First-principles data

At the DFT-LDA level, ordered SrMg₀.₅Zn₀.₅Bi₂ in I4̄m2, #119 shows an enthalpy of formation of -0.58 eV/atom.

At the DFT (PBEsol) level, MgCa₄S₅ in Immm, #71 shows an enthalpy of formation of -2.04 eV/atom.

According to r2SCAN+rVV10, NbCr2Se6 in C2/m has an enthalpy of formation of -0.78 eV/atom.

According to DFT (r2SCAN), Al3As2Sb in P63mc has an enthalpy of formation of -0.46 eV/atom.

According to DFT-LDA, CdCN2 in I-42d (remark: doubtful: it includes the strain energy of another functional's geometry) has an enthalpy of formation of -0.01 eV/atom.

At the BLYP level, WTaZr₂Si₂ in Pmn2₁, #31 (remark: doubtful: it includes the strain energy of another functional's geometry) shows an enthalpy of formation of -0.56 eV/atom.

According to DFT-LDA, Ir2InGa in P4/mmm (remark: doubtful: it includes the strain energy of another functional's geometry) has an enthalpy of formation of -0.23 eV/atom.

According to MACE-MPA-0 (machine-learned potential), Cu₂Tl₂GeTe₄ in Fmm2, #42 has an enthalpy of formation of -0.18 eV/atom.

At the DFT-LDA level, NiPdGe₂ in P2₁/m, #11 (remark: doubtful: it includes the strain energy of another functional's geometry) shows an enthalpy of formation of -0.43 eV/atom.

At the DFT (PBEsol) level, Zr₄CN₃ in P3̄m1, #164 shows an enthalpy of formation of -1.60 eV/atom.

At the DFT (r2SCAN) level, GaAuPd₂Sc₄ in R3̄m, #166 shows an enthalpy of formation of -0.86 eV/atom.

At the PBEsol+D3(BJ) level, ordered Sr₁.₅Ca₀.₅Cd₂P₃ in Cm, #8 (remark: doubtful: it includes the strain energy of another functional's geometry) shows an enthalpy of formation of -0.76 eV/atom.

According to DFT (r2SCAN), HgAg₂GeTeS₃ in P1, #1 has an enthalpy of formation of -0.24 eV/atom.

According to PET-OMat-S (machine-learned potential), Au₂ScMg in Fm3̄m, #225 has an enthalpy of formation of -0.77 eV/atom.

According to PET-OMat-S (machine-learned potential), ordered Ga₀.₆Al₀.₄P₀.₈Sb₀.₂ in Imm2, #44 has an enthalpy of formation of -0.39 eV/atom.

According to DFT (PBEsol), Au2Cu8Si in C2/m has an enthalpy of formation of -0.05 eV/atom.

At the WC level, chalcopyrite-type SnZnSb₂ shows an enthalpy of formation of 0.06 eV/atom.

At the MACE-MPA-0 (machine-learned potential) level, Mo₂W₄Nb₃Ta₃ in I4/mmm, #139 shows an enthalpy of formation of -0.10 eV/atom.

According to BEEF-vdW, Zn₅Cu₄Rh in P4/mmm, #123 (remark: doubtful: it includes the strain energy of another functional's geometry) has an enthalpy of formation of -0.13 eV/atom.

At the DFT-LDA level, ordered Ag₂Mo₀.₅W₀.₅O₄ in F4̄3m, #216 (remark: doubtful: it includes the strain energy of another functional's geometry) shows an enthalpy of formation of -1.35 eV/atom.

At the MACE-MPA-0 (machine-learned potential) level, La₄Sr₃O₉ in R3, #146 shows an enthalpy of formation of -3.24 eV/atom.

According to DFT (r2SCAN), Ag₃Pt in Pm3̄m, #221 has an enthalpy of formation of -0.02 eV/atom.

According to hybrid DFT (HSE06), IrMnHf₂ in P4/mmm, #123 (remark: doubtful: it includes the strain energy of another functional's geometry) has an enthalpy of formation of -0.39 eV/atom.

According to DFT (r2SCAN), CuAuF₆ in R3̄, #148 has an enthalpy of formation of -1.34 eV/atom.

At the DFT (r2SCAN) level, OsRu₃P₂O₁₀ in C2/m, #12 shows an enthalpy of formation of -1.38 eV/atom.

At the rSCAN level, LaCdInGaAl4 in P4mm (remark: doubtful: it includes the strain energy of another functional's geometry) shows an enthalpy of formation of -0.19 eV/atom.

At the DFT (r2SCAN) level, Ti4CoNiAl5 in Pm shows an enthalpy of formation of -0.43 eV/atom.

According to LAK, Mg6Pd2AlGa in Pmm2 (remark: doubtful: it includes the strain energy of another functional's geometry) has an enthalpy of formation of -0.30 eV/atom.

According to DFT (PBEsol), La₄N₂O₃ in C2/m, #12 has an enthalpy of formation of -2.44 eV/atom.

At the DFT (PBEsol) level, Ga₃Fe₂ in P3̄m1, #164 shows an enthalpy of formation of -0.17 eV/atom.

According to TPSS, CsClF2 in C2/m (remark: doubtful: it includes the strain energy of another functional's geometry) has an enthalpy of formation of -1.71 eV/atom.

According to hybrid DFT (HSE06), Ti15In6BiAs2 in Fmmm (remark: doubtful: it includes the strain energy of another functional's geometry) has an enthalpy of formation of -0.32 eV/atom.